crystal; space group; case; theory; remark; isotropic ¹⁷⁷Hf hyperfine coupling a [MHz]; axial ¹⁷⁷Hf hyperfine coupling b (A∥ = a + 2b) [MHz]
o-HfO2; Pca21; (V_O–V_Hf) defect complex, charge -1, spin 1/2, on the O site with 3 Hf at a mean 2.10 Å, about C1 symmetry, nucleus: Hf with 7 O at 2.08 to 2.23 Å, 2.08 Å from the atom with the most spin; r2SCAN on HSE06 geometries; "this charge is never the stable one; the electron may be partly the host's own; the isotropic part lacks core polarization"; -17.1; -0.81